The (100) surface of CuClI (space group P-1) (12.0 Å thick) was studied in PBEsol, where its mean distance to the nearest neighbour equals 2.345 Å, its distance between the film's outermost nuclei equals 10.81 Å and its shortest distance between two atoms equals 2.209 Å.
Within r2SCAN, the (001) surface of Sc3Ag2Ga4 (space group C2/m) (7.3 Å film) is found to have a mean distance to the nearest neighbour of 2.688 Å, a distance between the film's outermost nuclei of 5.480 Å and a shortest distance between two atoms of 2.594 Å.
Within PBEsol, the (010) surface of Ni5Si (space group Cmmm) (15.3 Å thick) is found to have a mean distance to the nearest neighbour of 2.397 Å, a distance between the film's outermost nuclei of 13.46 Å and a shortest distance between two atoms of 2.364 Å.
Within r2SCAN, the (100) surface of LaZn3Al (space group I4mm) (6.5 Å thick) is found to have a mean distance to the nearest neighbour of 2.647 Å, a distance between the film's outermost nuclei of 4.622 Å and a shortest distance between two atoms of 2.412 Å.
The (10-11) surface of MgZr2 (space group C2/m) (10.9 Å film) was studied in r2SCAN, where its mean distance to the nearest neighbour equals 3.062 Å, its distance between the film's outermost nuclei equals 8.975 Å and its shortest distance between two atoms equals 2.991 Å.
Within PBEsol, a (100)-cut slab of Rh2InSn (roughly 9 Å in thickness, a {110} face of the cubic parent, outermost indium substituted with iron) is found to have a mean distance to the nearest neighbour of 2.631 Å, a height between the outermost atoms of 6.812 Å and a distance from a replaced site to the nearest atom of the rest of the film of 2.598 Å.
A freestanding sheet of Bi2OS2 (space group C2/m) (1 ML) was studied in HSE06+D3, where its mean distance to the nearest neighbour equals 2.366 Å, its height between the outermost atoms equals 3.408 Å, its lattice constant a equals 4.218 Å and its lattice constant b equals 10.35 Å.
Within PBEsol, a (100)-cut slab of TiVAl2 (~8 Å slab cut parallel to {110} of the tetragonal parent structure, with Ga occupying the outermost Al sites) is found to have a mean distance to the nearest neighbour of 2.662 Å, a height between the outermost atoms of 5.761 Å and a distance from a replaced site to the nearest atom of the rest of the film of 2.702 Å.
The (010) surface of Sr4Ag (space group Fdd2) (11.3 Å film) was studied in PBEsol, where its mean distance to the nearest neighbour equals 3.168 Å, its distance between the film's outermost nuclei equals 9.438 Å and its shortest distance between two atoms equals 3.065 Å.
The (010) surface of InTiF5 (space group Imm2) (8.9 Å thick) was studied in PBEsol, where its mean distance to the nearest neighbour equals 1.916 Å, its distance between the film's outermost nuclei equals 7.434 Å and its shortest distance between two atoms equals 1.769 Å.
Within PBEsol, a (010)-cut slab of osmium ditelluride (ca. 13 Å thick, outermost tellurium exchanged for selenium) is found to have a mean distance to the nearest neighbour of 2.562 Å, a height between the outermost atoms of 10.92 Å and a distance from a replaced site to the nearest atom of the rest of the film of 2.488 Å.
Within HSE06, the (010) surface of strontium metasilicate (space group Pna2_1) (16.9 Å thick) is found to have a mean distance to the nearest neighbour of 1.766 Å, a distance between the film's outermost nuclei of 15.01 Å and a shortest distance between two atoms of 1.577 Å.